Relaxed structures from a DFT study of Mo on Ga's site in GaP (F-43m)

They can include metastable forms and reference structures, such as a clean host or a free molecule. Learned potentials proposed many of the starting structures, and made any amorphous part.

A periodic cell (Ga127MoP128, charge +1, net moment 2 μB), relaxed in r2SCAN:
256
Lattice="-10.9039 10.9039 10.9039 10.9039 -10.9039 10.9039 10.9039 10.9039 -10.9039" pbc="T T T"
Ga 10.879 8.157 -8.157
Ga 8.156 10.879 -8.157
P 6.812 6.813 -6.813
P 12.269 6.813 -6.813
P 9.539 9.539 -6.804
P 6.812 12.27 -6.813
Ga 5.449 5.449 -5.449
Ga 10.897 5.449 -5.449
Ga 8.17 8.171 -5.442
Ga 5.448 10.898 -5.449
P 6.813 4.088 -4.088
P 12.266 4.09 -4.09
P 4.087 6.814 -4.088
P 9.54 6.813 -4.086
P 6.813 9.54 -4.086
P 4.089 12.267 -4.09
Ga 5.456 2.724 -2.724
Ga 10.902 2.726 -2.726
Ga 16.346 2.733 -2.733
Ga 8.176 5.449 -2.723
Ga 2.723 5.457 -2.724
Ga 13.626 5.454 -2.727
Ga 5.449 8.177 -2.723
Ga 10.902 8.177 -2.722
Ga 2.726 10.903 -2.726
Ga 8.176 10.903 -2.723
Ga 5.454 13.627 -2.727
Ga 2.732 16.346 -2.733
P 1.367 1.368 -1.368
P 6.818 1.363 -1.363
P 12.265 1.363 -1.363
P 17.707 1.365 -1.365
P 4.09 4.091 -1.366
P 9.541 4.089 -1.362
P 14.989 4.091 -1.364
P 1.363 6.819 -1.363
P 6.814 6.814 -1.363
P 12.266 6.815 -1.362
P 4.088 9.542 -1.363
P 9.54 9.54 -1.362
P 1.363 12.266 -1.363
P 6.814 12.266 -1.362
P 4.09 14.99 -1.364
P 1.364 17.708 -1.365
Mo -0.001 0 0
Ga 5.463 0 0
Ga 10.903 0 0
Ga 16.344 0 0
Ga 2.747 2.747 0.024
Ga 8.181 2.727 0.001
Ga 13.626 2.727 -0.001
Ga -0.001 5.463 0
Ga 5.455 5.455 0.006
Ga 10.903 5.452 0
Ga 2.726 8.181 0.001
Ga 8.177 8.178 0.001
Ga -0.001 10.904 0
Ga 5.451 10.904 0
Ga 2.726 13.626 -0.001
Ga -0.001 16.345 0
P 1.367 -1.368 1.368
P 6.818 -1.363 1.363
P 12.265 -1.364 1.364
P 17.707 -1.365 1.365
P -1.369 1.368 1.368
P 4.099 1.365 1.365
P 9.541 1.364 1.364
P 14.988 1.363 1.363
P 1.364 4.1 1.365
P 6.817 4.091 1.364
P 12.266 4.089 1.363
P -1.364 6.819 1.363
P 4.09 6.818 1.364
P 9.541 6.815 1.362
P 1.363 9.542 1.364
P 6.814 9.541 1.362
P -1.364 12.266 1.364
P 4.088 12.266 1.363
P 1.362 14.989 1.363
P -1.365 17.708 1.365
Ga 5.456 -2.724 2.724
Ga 10.902 -2.726 2.726
Ga 16.346 -2.733 2.733
Ga 2.747 0.024 2.747
Ga 8.181 0.001 2.727
Ga 13.626 -0.001 2.727
Ga 0.024 2.747 2.747
Ga 5.461 2.733 2.733
Ga 10.904 2.726 2.726
Ga 16.35 2.724 2.724
Ga 13.63 5.449 2.723
Ga -2.725 5.457 2.724
Ga 2.732 5.461 2.733
Ga 8.18 5.454 2.727
Ga 0.001 8.181 2.727
Ga 5.454 8.181 2.727
Ga 10.905 8.177 2.723
Ga -2.727 10.903 2.726
Ga 2.726 10.905 2.726
Ga 8.176 10.905 2.723
Ga -0.002 13.626 2.727
Ga 5.449 13.631 2.723
Ga -2.734 16.346 2.733
Ga 2.723 16.351 2.724
P 6.813 -4.088 4.088
P 12.266 -4.09 4.09
P 4.09 -1.366 4.091
P 9.541 -1.363 4.089
P 14.989 -1.364 4.091
P 1.364 1.365 4.1
P 6.817 1.364 4.091
P 12.266 1.363 4.089
P -1.366 4.091 4.091
P 4.091 4.091 4.091
P 9.541 4.09 4.09
P 14.993 4.088 4.088
P -4.089 6.814 4.088
P 1.363 6.818 4.091
P 6.815 6.816 4.09
P 12.267 6.813 4.086
P -1.363 9.542 4.089
P 4.089 9.541 4.09
P 9.54 9.541 4.085
P -4.09 12.267 4.09
P 1.362 12.266 4.089
P 6.813 12.268 4.086
P -1.364 14.99 4.091
P 4.087 14.994 4.088
Ga 5.449 -5.449 5.449
Ga 10.898 -5.449 5.449
Ga 8.176 -2.723 5.45
Ga 13.63 2.723 5.45
Ga -5.45 5.449 5.449
Ga 10.909 5.449 5.449
Ga -2.724 8.177 5.45
Ga 8.179 8.18 5.447
Ga -5.449 10.898 5.449
Ga 5.448 10.91 5.449
Ga 2.722 13.631 5.45
Ga 2.723 -2.724 5.457
Ga 13.626 -2.727 5.455
Ga -0.001 0 5.463
Ga 5.455 0.006 5.455
Ga 10.903 0 5.452
Ga -2.725 2.724 5.457
Ga 2.732 2.733 5.461
Ga 8.18 2.727 5.455
Ga 0.005 5.455 5.455
Ga 5.454 5.455 5.455
Ga 2.727 8.181 5.455
Ga -0.001 10.904 5.452
Ga -2.728 13.627 5.455
P 6.812 -6.813 6.813
P 12.269 -6.813 6.813
P 4.087 -4.088 6.814
P 9.54 -4.086 6.813
P 1.362 -1.363 6.819
P 6.814 -1.363 6.814
P 12.266 -1.362 6.815
P -1.364 1.363 6.819
P 4.09 1.364 6.818
P 9.541 1.362 6.815
P -4.089 4.088 6.814
P 1.363 4.091 6.818
P 6.815 4.09 6.816
P 12.267 4.086 6.813
P -6.813 6.813 6.813
P -1.363 6.814 6.814
P 4.089 6.816 6.816
P 9.537 6.813 6.813
P -4.086 9.54 6.813
P 1.362 9.541 6.815
P 6.812 9.538 6.813
P -6.813 12.27 6.813
P -1.363 12.266 6.815
P 4.085 12.268 6.813
Ga 10.879 -8.157 8.157
Ga 8.17 -5.443 8.171
Ga 5.449 -2.723 8.177
Ga 10.902 -2.723 8.177
Ga 2.726 0.001 8.181
Ga 8.177 0.001 8.178
Ga 0.001 2.727 8.181
Ga 5.454 2.727 8.181
Ga 10.905 2.723 8.177
Ga -2.724 5.449 8.177
Ga 8.179 5.447 8.18
Ga 2.726 5.454 8.181
Ga -5.443 8.171 8.171
Ga 0 8.178 8.178
Ga 5.447 8.18 8.18
Ga 10.928 8.157 8.157
Ga -8.157 10.879 8.157
Ga -2.723 10.902 8.177
Ga 2.722 10.905 8.177
Ga 8.156 10.928 8.157
P 9.539 -6.804 9.539
P 6.813 -4.086 9.54
P 4.088 -1.363 9.542
P 9.54 -1.362 9.54
P 1.363 1.363 9.542
P 6.814 1.362 9.541
P -1.363 4.089 9.542
P 4.089 4.09 9.541
P 9.54 4.085 9.541
P -4.086 6.813 9.54
P 1.362 6.815 9.541
P 6.812 6.813 9.538
P -6.804 9.539 9.539
P -1.363 9.54 9.54
P 4.085 9.541 9.541
P 9.535 9.536 9.536
Ga 8.156 -8.157 10.88
Ga 5.448 -5.449 10.898
Ga 2.726 -2.726 10.903
Ga 8.176 -2.723 10.903
Ga -0.001 0 10.904
Ga 5.451 0 10.904
Ga -2.727 2.726 10.903
Ga 2.726 2.726 10.905
Ga 8.176 2.723 10.905
Ga -5.449 5.449 10.898
Ga 5.448 5.449 10.91
Ga -0.001 5.452 10.904
Ga -8.157 8.157 10.88
Ga -2.723 8.177 10.903
Ga 2.722 8.177 10.905
Ga 8.156 8.157 10.928
P 6.812 -6.813 12.27
P 4.089 -4.09 12.267
P 1.363 -1.364 12.266
P 6.814 -1.362 12.267
P -1.364 1.364 12.266
P 4.088 1.363 12.266
P -4.09 4.09 12.267
P 1.362 4.089 12.266
P 6.813 4.086 12.268
P -6.813 6.813 12.27
P -1.363 6.815 12.267
P 4.085 6.813 12.268
Ga 5.454 -2.727 13.627
Ga 2.726 -0.001 13.627
Ga -0.002 2.727 13.627
Ga 5.449 2.723 13.631
Ga 2.722 5.449 13.631
Ga -2.728 5.454 13.627
P 4.09 -1.364 14.99
P 1.362 1.363 14.989
P -1.364 4.091 14.99
P 4.087 4.088 14.994
Ga 2.732 -2.733 16.347
Ga -0.001 0 16.345
Ga -2.733 2.733 16.347
Ga 2.723 2.724 16.351
P 1.364 -1.365 17.708
P -1.365 1.365 17.708

A periodic cell (Ga127MoP128, net moment 1 μB), relaxed in r2SCAN:
256
Lattice="-10.9039 10.9039 10.9039 10.9039 -10.9039 10.9039 10.9039 10.9039 -10.9039" pbc="T T T"
Ga 10.904 8.171 -8.165
Ga 8.17 10.905 -8.165
P 6.814 6.815 -6.814
P 12.267 6.81 -6.804
P 9.538 9.539 -6.808
P 6.809 12.268 -6.803
Ga 5.451 5.452 -5.452
Ga 10.901 5.448 -5.445
Ga 8.176 8.177 -5.449
Ga 5.447 10.902 -5.445
P 6.813 4.088 -4.088
P 12.266 4.087 -4.085
P 4.087 6.814 -4.088
P 9.538 6.814 -4.085
P 6.812 9.539 -4.085
P 4.085 12.267 -4.085
Ga 10.902 2.724 -2.724
Ga 16.354 2.726 -2.727
Ga 8.176 5.45 -2.724
Ga 13.629 5.451 -2.724
Ga 5.449 8.177 -2.724
Ga 10.902 8.177 -2.724
Ga 2.723 10.904 -2.724
Ga 8.176 10.903 -2.724
Ga 5.45 13.63 -2.724
P 6.813 1.362 -1.363
P 12.267 1.362 -1.362
P 4.085 4.086 -1.364
P 9.539 4.087 -1.362
P 14.992 4.088 -1.362
P 6.812 6.813 -1.362
P 12.266 6.814 -1.362
P 4.086 9.54 -1.362
P 9.539 9.54 -1.362
P 1.361 12.268 -1.362
P 6.813 12.267 -1.362
P 4.086 14.993 -1.362
Mo -0.001 0 0
Ga 5.45 0 0
Ga 10.903 0 0
Ga 16.356 0 0
Ga 2.73 2.731 0.014
Ga 8.176 2.725 0
Ga 13.63 2.725 0.001
Ga 5.449 5.45 0.002
Ga -0.001 5.451 0
Ga 10.903 5.451 0
Ga 2.724 8.177 0
Ga 8.176 8.177 0.001
Ga -0.001 10.904 0
Ga 5.449 10.904 0
Ga 2.724 13.631 0.001
Ga -0.001 16.357 0
P 1.357 -1.358 1.361
P 6.812 -1.362 1.364
P 12.267 -1.362 1.363
P 17.716 -1.361 1.367
P -1.359 1.358 1.361
P 4.089 1.361 1.367
P 9.539 1.362 1.363
P 14.993 1.362 1.364
P 1.36 4.091 1.367
P 6.813 4.088 1.363
P 12.266 4.087 1.363
P -1.363 6.814 1.364
P 4.086 6.814 1.363
P 9.54 6.814 1.363
P 1.361 9.54 1.363
P 6.813 9.541 1.363
P -1.363 12.268 1.363
P 4.086 12.267 1.363
P 1.361 14.994 1.364
P -1.362 17.717 1.367
Ga 5.45 -2.723 2.728
Ga 10.902 -2.724 2.725
Ga 16.354 -2.726 2.728
Ga 2.732 -0.001 2.739
Ga 8.176 0 2.727
Ga 13.629 0 2.727
Ga -0.002 2.733 2.739
Ga 5.451 2.726 2.728
Ga 10.903 2.724 2.725
Ga 16.356 2.723 2.728
Ga -2.724 5.451 2.728
Ga 2.724 5.452 2.728
Ga 8.176 5.451 2.724
Ga 13.63 5.45 2.725
Ga -0.001 8.177 2.727
Ga 5.45 8.178 2.724
Ga 10.903 8.177 2.725
Ga -2.725 10.904 2.725
Ga 2.723 10.904 2.725
Ga 8.176 10.904 2.725
Ga -0.001 13.63 2.727
Ga 5.449 13.631 2.725
Ga -2.727 16.355 2.728
Ga 2.722 16.357 2.728
P 6.813 -4.088 4.089
P 12.266 -4.087 4.086
P 4.093 -1.364 4.1
P 9.54 -1.363 4.089
P 14.991 -1.363 4.091
P 1.364 1.365 4.096
P 6.814 1.363 4.091
P 12.266 1.363 4.089
P -1.366 4.094 4.1
P 4.088 4.089 4.09
P 9.539 4.087 4.086
P 14.993 4.088 4.089
P -4.089 6.814 4.089
P 1.362 6.815 4.091
P 6.812 6.813 4.086
P 12.267 6.813 4.086
P -1.364 9.541 4.089
P 4.085 9.541 4.086
P 9.54 9.541 4.086
P -4.088 12.267 4.086
P 1.361 12.267 4.089
P 6.812 12.268 4.086
P -1.364 14.992 4.091
P 4.087 14.994 4.089
Ga 10.904 5.448 5.446
Ga 8.176 8.177 5.445
Ga 5.447 10.906 5.446
Ga 5.451 -5.452 5.453
Ga 2.725 -2.727 5.459
Ga 8.176 -2.725 5.452
Ga 13.628 -2.726 5.453
Ga -0.001 0 5.455
Ga 5.455 0.002 5.459
Ga 10.903 0 5.452
Ga -2.728 2.727 5.459
Ga 2.726 2.727 5.455
Ga 8.177 2.726 5.453
Ga 13.629 2.725 5.452
Ga -5.453 5.452 5.453
Ga 0.001 5.456 5.459
Ga 5.451 5.452 5.452
Ga -2.726 8.177 5.452
Ga 2.725 8.179 5.453
Ga -0.001 10.904 5.452
Ga -2.727 13.629 5.453
Ga 2.724 13.63 5.452
P 6.814 -6.815 6.815
P 4.089 -4.09 6.818
P 9.54 -4.089 6.813
P 1.361 -1.363 6.818
P 6.816 -1.363 6.819
P 12.265 -1.363 6.816
P -1.364 1.363 6.818
P 4.089 1.364 6.819
P 9.54 1.363 6.816
P -4.092 4.09 6.818
P 1.363 4.09 6.819
P 6.814 4.09 6.816
P 12.266 4.089 6.813
P -6.816 6.815 6.815
P -1.365 6.817 6.818
P 4.089 6.815 6.816
P 9.538 6.81 6.804
P -4.09 9.541 6.813
P 1.362 9.541 6.816
P 6.809 9.539 6.804
P -1.364 12.266 6.816
P 4.087 12.267 6.813
Ga 8.177 -5.451 8.177
Ga 13.626 -5.453 8.176
Ga 5.452 -2.726 8.18
Ga 10.902 -2.727 8.178
Ga 2.726 0 8.18
Ga 8.179 0 8.18
Ga -0.001 2.727 8.18
Ga 5.453 2.727 8.18
Ga 10.903 2.727 8.178
Ga -2.727 5.453 8.18
Ga 2.726 5.454 8.18
Ga 8.179 5.453 8.176
Ga 13.628 5.451 8.177
Ga -5.453 8.178 8.177
Ga -0.001 8.18 8.18
Ga 5.452 8.181 8.176
Ga 10.902 8.171 8.166
Ga -2.728 10.903 8.177
Ga 2.725 10.904 8.178
Ga 8.17 10.903 8.166
Ga -5.454 13.627 8.176
P 12.261 -9.546 9.543
P 9.542 -6.813 9.537
P 6.815 -4.09 9.542
P 12.265 -4.09 9.541
P 4.089 -1.363 9.542
P 9.541 -1.364 9.542
P 1.363 1.364 9.542
P 6.815 1.363 9.542
P -1.364 4.09 9.542
P 4.09 4.091 9.542
P 9.541 4.09 9.541
P -4.091 6.816 9.542
P 1.362 6.816 9.542
P 6.817 6.818 9.539
P 12.264 6.813 9.537
P -6.814 9.543 9.537
P -1.365 9.542 9.542
P 4.089 9.542 9.541
P 9.544 9.546 9.544
P 6.812 12.265 9.537
Ga 8.172 -8.173 10.89
Ga 5.453 -5.454 10.903
Ga 2.726 -2.727 10.904
Ga 8.178 -2.727 10.905
Ga -0.001 0 10.904
Ga 5.452 0 10.904
Ga -2.728 2.727 10.904
Ga 2.726 2.727 10.905
Ga 8.178 2.727 10.904
Ga -5.455 5.454 10.903
Ga -0.001 5.453 10.904
Ga 5.453 5.454 10.906
Ga -8.174 8.173 10.89
Ga -2.728 8.179 10.905
Ga 2.726 8.179 10.904
Ga 8.172 8.173 10.918
P 6.817 -6.818 12.269
P 4.09 -4.091 12.266
P 1.363 -1.364 12.266
P 6.815 -1.363 12.267
P -1.365 1.364 12.266
P 4.089 1.363 12.267
P -4.092 4.091 12.266
P 1.362 4.09 12.267
P 6.815 4.09 12.267
P -6.819 6.818 12.269
P -1.365 6.816 12.267
P 4.088 6.816 12.267
Ga 5.453 -2.727 13.629
Ga 2.726 0 13.629
Ga -0.002 2.727 13.629
Ga 5.452 2.726 13.628
Ga -2.728 5.454 13.629
Ga 2.725 5.453 13.628
P 4.089 -1.365 14.99
P 1.361 1.363 14.99
P -1.366 4.09 14.99
P 4.089 4.09 14.99
Ga 5.455 -0.002 16.35
Ga 2.726 2.727 16.349
Ga -0.003 5.456 16.35
Ga 2.726 -2.727 16.353
Ga -0.001 0 16.354
Ga -2.728 2.727 16.353
P 1.364 -1.365 17.713
P -1.366 1.365 17.713
P 4.093 1.364 17.708
P 1.363 4.094 17.708
Ga 2.732 0.001 19.07
Ga 0 2.733 19.07

A periodic cell (Ga127MoP128, charge -1), relaxed in r2SCAN:
256
Lattice="-10.9039 10.9039 10.9039 10.9039 -10.9039 10.9039 10.9039 10.9039 -10.9039" pbc="T T T"
Ga 10.917 8.181 -8.181
Ga 8.18 10.918 -8.181
P 6.816 6.817 -6.816
P 12.267 6.808 -6.808
P 9.539 9.54 -6.818
P 6.808 12.267 -6.808
Ga 5.454 5.455 -5.454
Ga 8.183 8.183 -5.458
Ga 10.905 5.449 -5.449
Ga 5.449 10.906 -5.449
P 6.816 4.09 -4.09
P 12.266 4.086 -4.085
P 4.089 6.816 -4.09
P 9.54 6.815 -4.089
P 6.814 9.541 -4.089
P 4.085 12.267 -4.085
Ga 5.45 2.728 -2.727
Ga 10.904 2.724 -2.723
Ga 16.361 2.721 -2.72
Ga 2.727 5.451 -2.727
Ga 8.179 5.453 -2.727
Ga 13.63 5.451 -2.724
Ga 5.453 8.179 -2.727
Ga 10.904 8.178 -2.729
Ga 2.723 10.905 -2.723
Ga 8.178 10.905 -2.729
Ga 5.45 13.631 -2.724
Ga 2.72 16.362 -2.72
P 6.811 1.363 -1.362
P 12.268 1.362 -1.361
P 17.721 1.364 -1.363
P 4.095 4.096 -1.363
P 9.54 4.088 -1.362
P 14.993 4.089 -1.363
P 1.362 6.812 -1.362
P 6.818 6.818 -1.363
P 12.266 6.816 -1.363
P 4.088 9.54 -1.362
P 9.541 9.542 -1.364
P 1.361 12.268 -1.361
P 6.815 12.266 -1.363
P 4.088 14.994 -1.363
P 1.363 17.722 -1.363
P 1.346 1.347 -1.347
Mo -0.001 0 0
Ga 5.441 0 0
Ga 10.903 0 0
Ga 16.365 0 0
Ga 2.722 2.723 -0.014
Ga 8.174 2.725 -0.001
Ga 13.633 2.725 0.001
Ga -0.001 5.442 0
Ga 5.454 5.455 -0.002
Ga 10.903 5.452 0
Ga 2.725 8.175 -0.001
Ga 8.18 8.18 0
Ga -0.001 10.904 0
Ga 5.451 10.904 0
Ga 2.725 13.633 0.001
Ga -0.001 16.366 0
P 1.346 -1.347 1.347
P -1.348 1.347 1.347
P 6.811 -1.363 1.363
P 12.268 -1.362 1.362
P 17.721 -1.364 1.364
P 4.085 1.364 1.364
P 9.539 1.362 1.362
P 14.995 1.363 1.363
P 1.363 4.086 1.364
P 6.814 4.089 1.364
P 12.267 4.088 1.363
P -1.363 6.812 1.363
P 4.088 6.814 1.364
P 9.541 6.816 1.364
P 1.361 9.539 1.362
P 6.815 9.541 1.364
P -1.362 12.268 1.362
P 4.088 12.267 1.363
P 1.362 14.996 1.363
P -1.364 17.722 1.364
Ga 5.45 -2.728 2.728
Ga 10.904 -2.724 2.724
Ga 16.361 -2.721 2.721
Ga 2.722 -0.014 2.723
Ga 8.174 -0.001 2.726
Ga 13.633 0.001 2.726
Ga -0.015 2.723 2.723
Ga 5.445 2.721 2.721
Ga 10.903 2.724 2.724
Ga 16.357 2.728 2.728
Ga 2.72 5.446 2.721
Ga -2.728 5.451 2.728
Ga 8.176 5.451 2.725
Ga 13.628 5.453 2.728
Ga -0.002 8.175 2.726
Ga 5.45 8.177 2.725
Ga 10.902 8.178 2.73
Ga -2.724 10.905 2.724
Ga 2.723 10.903 2.724
Ga 8.178 10.903 2.73
Ga 0 13.633 2.726
Ga 5.453 13.629 2.728
Ga -2.721 16.362 2.721
Ga 2.727 16.357 2.728
P 6.816 -4.09 4.09
P 12.266 -4.086 4.086
P 4.095 -1.363 4.096
P 9.54 -1.362 4.089
P 14.993 -1.363 4.089
P 1.363 1.364 4.086
P 6.814 1.363 4.089
P 12.267 1.362 4.089
P -1.364 4.096 4.096
P 4.087 4.087 4.088
P 9.54 4.086 4.086
P 14.991 4.09 4.09
P -4.091 6.816 4.09
P 1.363 6.814 4.089
P 6.813 6.814 4.088
P 12.267 6.815 4.09
P -1.363 9.54 4.089
P 4.085 9.541 4.086
P 9.541 9.541 4.092
P -4.086 12.267 4.086
P 1.362 12.267 4.089
P 6.814 12.267 4.09
P -1.364 14.994 4.089
P 4.089 14.992 4.09
Ga 10.905 -5.449 5.45
Ga -0.001 0 5.442
Ga 2.72 2.721 5.446
Ga 5.448 5.449 5.449
Ga 10.901 5.449 5.45
Ga -5.45 10.906 5.45
Ga 5.449 10.902 5.45
Ga 5.454 -5.455 5.455
Ga 2.727 -2.728 5.451
Ga 8.179 -2.727 5.454
Ga 13.63 -2.725 5.451
Ga 5.454 -0.002 5.455
Ga 10.903 0 5.452
Ga -2.728 2.728 5.451
Ga 8.176 2.725 5.451
Ga 13.628 2.727 5.454
Ga -5.455 5.455 5.455
Ga -0.003 5.455 5.455
Ga -2.728 8.179 5.454
Ga 2.724 8.177 5.451
Ga 8.175 8.176 5.454
Ga -0.001 10.904 5.452
Ga -2.725 13.631 5.451
Ga 2.727 13.628 5.454
P 6.816 -6.817 6.817
P 12.267 -6.808 6.809
P 4.089 -4.09 6.817
P 9.54 -4.09 6.815
P 1.362 -1.363 6.812
P 6.818 -1.363 6.819
P 12.266 -1.363 6.816
P -1.363 1.363 6.812
P 4.088 1.363 6.815
P 9.541 1.363 6.816
P -4.091 4.09 6.817
P 1.363 4.089 6.815
P 6.813 4.088 6.814
P 12.267 4.09 6.815
P -6.817 6.817 6.817
P -1.364 6.818 6.819
P 4.087 6.814 6.814
P 9.54 6.808 6.809
P -4.09 9.541 6.815
P 1.363 9.541 6.816
P 6.808 9.541 6.809
P -6.809 12.267 6.809
P -1.364 12.266 6.816
P 4.089 12.267 6.815
Ga 10.917 -8.181 8.181
Ga 8.182 -5.458 8.183
Ga 5.453 -2.727 8.18
Ga 10.904 -2.729 8.179
Ga 2.725 -0.001 8.175
Ga 8.18 -0.001 8.181
Ga -0.002 2.725 8.175
Ga 5.45 2.725 8.177
Ga 10.902 2.729 8.179
Ga -2.728 5.453 8.18
Ga 2.724 5.451 8.177
Ga 8.175 5.453 8.176
Ga -5.459 8.183 8.183
Ga -0.001 8.18 8.181
Ga 5.453 8.176 8.176
Ga 10.889 8.181 8.181
Ga -8.182 10.918 8.181
Ga -2.73 10.905 8.179
Ga 2.729 10.903 8.179
Ga 8.18 10.89 8.181
P 9.539 -6.818 9.54
P 6.814 -4.09 9.541
P 4.088 -1.362 9.541
P 9.541 -1.364 9.542
P 1.361 1.362 9.54
P 6.815 1.363 9.542
P -1.363 4.088 9.541
P 4.085 4.086 9.541
P 9.541 4.092 9.542
P -4.09 6.815 9.541
P 1.363 6.816 9.542
P 6.808 6.808 9.541
P -6.818 9.54 9.54
P -1.365 9.542 9.542
P 4.091 9.541 9.542
P 9.556 9.557 9.557
Ga 8.18 -8.181 10.918
Ga 5.449 -5.449 10.906
Ga 2.723 -2.724 10.905
Ga 8.178 -2.729 10.905
Ga -0.001 0 10.904
Ga 5.451 0 10.904
Ga -2.724 2.724 10.905
Ga 2.723 2.724 10.904
Ga 8.178 2.729 10.903
Ga -5.45 5.449 10.906
Ga 5.449 5.449 10.902
Ga -0.001 5.452 10.904
Ga -8.182 8.181 10.918
Ga -2.73 8.178 10.905
Ga 2.729 8.178 10.903
Ga 8.18 8.181 10.89
P 6.808 -6.808 12.268
P 4.085 -4.086 12.267
P 1.361 -1.362 12.269
P 6.815 -1.363 12.267
P -1.362 1.362 12.269
P 4.088 1.363 12.268
P -4.086 4.086 12.267
P 1.362 4.088 12.268
P 6.814 4.09 12.267
P -6.809 6.808 12.267
P -1.364 6.816 12.267
P 4.089 6.815 12.267
Ga 5.45 -2.725 13.631
Ga 2.725 0.001 13.634
Ga 0 2.725 13.634
Ga 5.453 2.727 13.629
Ga -2.725 5.451 13.631
Ga 2.727 5.453 13.629
P 4.088 -1.363 14.994
P 1.362 1.363 14.996
P -1.364 4.089 14.994
P 4.089 4.09 14.992
Ga 2.72 -2.721 16.362
Ga -0.001 0 16.366
Ga -2.721 2.721 16.362
Ga 2.727 2.728 16.357
P 1.363 -1.364 17.722
P -1.364 1.364 17.722
